Simulation summary

Within rev-vdW-DF2, SiF on Ir(100) (1.19 nm² of surface per periodic cell) is found to have an E_f/adsorbate (mean) at 11.8 per nm², gas references HF, SiH4 and H2 of -3.31 eV.